When the reaction O-H* + PH3 → O-PH2* + H2 on methylated amorphous SiO2 (a model of SiOCH), with 2.8 Si-CH3 and 1.4 OH per nm² (1.45 nm² cell) is calculated with HSE06-D3(BJ)//r2SCAN+rVV10 (remark: not checked against measurements; one patch of a glass that a learned potential made; the slab may have a lower form), the reaction energy (from the separated reactants to the adsorbed products) is 0.13 eV, the reaction energy (from the separated reactants to the separated products) is 0.19 eV and the desorption energy of the gaseous product is 0.06 eV.
We ran optB88-vdW//r2SCAN+rVV10 on the reaction [C2F3O2]* + Hf(NMe2)4 → NMe2* + [C2F3O2]Hf(NMe2)3 (Hf(NMe2)4 = tetrakis(dimethylamido)hafnium) at a full inhibitor layer of CF3COOH (bound by CF3COOH + NH2* → C2O2F3* + NH3; 3.4 per nm²), less one molecule per cell, on amorphous Si<sub>3</sub>N<sub>4</sub> with surface densities of 4.3 NH<sub>2</sub> and 4.3 NH per nm² (lateral cell area: 1.16 nm²) (remark: not checked against measurements; its edge-sharing tetrahedra may be unusually reactive; one patch of a glass that a learned potential made; the slab has a lower form) and found that its reaction energy (from the separated reactants to the adsorbed products) is -1.64 eV and its reaction energy (from the separated reactants to the separated products) is -0.80 eV.